Crystal & Case & Method & Result \\
\hline
trigonal tellurium & copper in an interstitial position, in the growth regime where the defect forms most readily & r²SCAN+rVV10 with HSE06 band edges & formation energy at the VBM for charge state +1 0.55 eV; formation energy at the VBM for charge state 0 1.16 eV \\
elpasolite Cs$_2$NaScF$_6$ & vacancy on the fluorine sublattice & r²SCAN with HSE06 band edges & (+/0) CTL above the VBM 6.81 eV; donor ionization energy (+/0) 2.63 eV; acceptor ionization energy (0/-) 8.74 eV; (0/-) CTL below the CBM 0.70 eV \\